Crystal & Space group & Case & Theory & Remark & Result \\
\hline
C$_{2}$H$_{5}$(ads) → C$_{2}$H$_{4}$(ads) + H(ads) on RhAl(110) with mixed Al/Rh termination & - & - & harmonic transition-state theory on optB88-vdW//rev-vdW-DF2 & the same calculation in rev-vdW-DF2 missed its lab check on barriers & 200 °C forward rate constant, log10(k/s⁻¹) 6.9; 300 °C forward rate constant, log10(k/s⁻¹) 7.8; 400 °C forward rate constant, log10(k/s⁻¹) 8.5; log10 of the reverse reaction rate per site in s⁻¹ at unit coverages and 300 °C 3.8 \\
hexagonal Ti$_{5}$Si$_{3}$ (titanium silicide) & P6$_{3}$/mcm, #193 & migration of the oxygen interstitial & PBEsol on rescaled r2SCAN geometries & not checked against measurements & classical migration barrier in the [001] direction (no zero-point correction) 2.61 eV; energy barrier for [001] diffusion with zero-point vibrational energy from r2SCAN 2.61 eV \\
an isolated pair of neutral Mg and Mn atoms & - & lowest electronic state found & scalar-relativistic r2SCAN & - & energy spacing of the two most stable electronic configurations identified at an interatomic distance of 1.5 Å 0.64 eV; energy spacing of the two most stable electronic configurations identified at an interatomic distance of 1.6 Å 0.41 eV; energy spacing of the two most stable electronic configurations identified at an interatomic distance of 1.8 Å 0.08 eV; energy spacing of the two most stable electronic configurations identified at an interatomic distance of 2 Å 0.54 eV; energy spacing of the two most stable electronic configurations identified at an interatomic distance of 2.2 Å 0.42 eV; energy spacing of the two most stable electronic configurations identified at an interatomic distance of 2.4 Å 0.20 eV \\
AlBr$_{2}$I_ad → AlBrI_ad + Br_ad on Al-terminated γ-TiAl (110) & - & - & rev-vdW-DF2 & - & Al-Br bond length in the transition state (breaking bond) 3.06 Å; abs(ν$_{imag}$) at the TS, rigid slab 45 cm-1; net QTAIM charge on the adsorbate in the transition state -1.42 e; zero-point energy correction to the forward activation energy -0.01 eV \\